underdense amorphous InGaZnO4 of density 5.53 g/cm³, O atom (neighbours Ga at 1.88 Å (which has 4 O), Zn at 1.91 Å (5 O), In at 2.06 Å (5 O); 2.45 Å from the defect) at an O vacancy holding one H (charge -1; as H on metal; the missing O was bonded to 1 In, 1 Ga and 2 Zn; nearest metals Zn at 1.9 Å, Ga at 1.9 Å, In at 2.3 Å, Zn at 2.4 Å and Ga at 3.5 Å) by r2SCAN meta-GGA (remark: not checked against measurements; a learned potential made the glass; it may ionize in a larger cell; metals trap two of the electrons, and in HSE06 such forms are almost never as stable as charge +1; without the cell's charged background, about 0.2 eV higher per unit of positive charge; with the core hole its sign may differ) -> O 1s binding energy shift in the initial-state approximation, relative to the O mean in the pristine film -0.55 eV, O 1s BE shift (initial state only, same atom, defective minus pristine) -0.72 eV